{"compound": "HfTi2Zn", "space_group": "P4/mmm, No. 123", "method": "DFT-LDA", "formation energy from the elements [eV/atom]": -0.1}